Calculated properties

crystal	space group	system	observed	functional	computed energy band gap [eV]
Pb₂GeSSe₅	P3m1	-	-	HSE12	0.00
Ga₂Al₃P₂N₃	R3m	-	-	DFT (r2SCAN)	0.00
AlB₂N₃	I4̄m2	-	-	hybrid DFT (HSE06)	4.66
NbMo₄	R3̄m	-	-	MGGAC	0.00
Ca₂IrGaN	P4/mmm	-	-	r²SCAN+SOC	0.00
NbIrCo₂	P4/mmm	(110) in-plane biaxial strain of -1.6%	-	HSEsol	0.00
Pb₃Ge₅	Amm2	-	-	MN15-L	0.00
Ba₂AuO₂Cl	R3̄m	-	-	hybrid DFT (HSE06)	3.59
Cu₃Al	R3̄m	-	-	hybrid DFT (HSE06)	0.00
Cd5S3Te2	I-4m2	-	CdS0.6Te0.4 (alloy): optical gap = 1.54 eV (film, direct allowed transition, Tauc plot)	LAK	1.15
Pt₆SnSb	Fm3̄m	-	-	mBEEF	0.00
SeO2	P212121	-	-	DFT (LDA)	3.38
CdHg₄SSeTe₃	Cm	-	-	AM05	0.00
TaTi2W2Mo	Amm2	-	-	hybrid DFT (HSE06)	0.00
Rh4AgLi	Pmmm	+3.6% shear strain between [010] and [001]	-	v2-sregTM	0.00
Ag₂MgHgF₆	R3	using the Na₂MgHgF₆ cell parameters	-	DD-PBE0	4.90